PBEsol predicts that caesium diuranate (Cs2U2O7) in C2/m, #12 (remark: without LO-TO splitting) has a highest zone-center phonon frequency of 759 cm-1.
HSE06+D3(BJ) predicts that C6HBr2N3O6 in C2 (at 1.5 GPa) (remark: without LO-TO splitting) has a highest zone-center phonon frequency of 3259 cm-1.
r2SCAN predicts that intermetallic MnCo7 in P-6m2, #187 (remark: doubtful; without LO-TO splitting) has a highest zone-center phonon frequency of 302 cm-1.
SevenNet-0 (machine-learned potential) gives MgYNO in Pca21, #29 (remark: without LO-TO splitting) a highest zone-center phonon frequency of 551 cm-1.